| compound | symmetry | method | result |
|---|---|---|---|
| BaAg2GeS4 | I222 | r2SCAN shifted to the HSE06 gap | refractive index for 589 nm light polarised parallel to the a-axis 2.60; nb(589 nm) 2.59; refractive index for 589 nm light polarised parallel to the c-axis 2.44 |
| monoclinic Sc6PdP2S3 | C2/m | r²SCAN | single-crystal elastic constant C44 82.5 GPa; single-crystal elastic constant C55 46.1 GPa; single-crystal elastic constant C66 45.9 GPa; single-crystal elastic constant C15 18.2 GPa; single-crystal elastic constant C25 -9.2 GPa; single-crystal elastic constant C35 -8.6 GPa |
| SrGeP2 | I-42d | r2SCAN shifted to the HSE06 gap | calculated absorption threshold measured from the band-gap energy 1.02 eV; energy at which direct absorption first reaches 10 per micrometre 2.69 eV; linear absorption coefficient (direct transitions, 589 nm) 0.025 per μm; ideal PCE at 0.5 μm absorber thickness (direct transitions only) 8.0 % |
| cubic Ru2FeGa | Fm-3m | r²SCAN | g(EF) 0.65 per eV per atom |